tetragonal ZrNF (space group P4/nmm) was studied in SevenNet-0 (machine-learned potential), where its relative energy vs. F-43m ordering equals -185.5 meV/atom.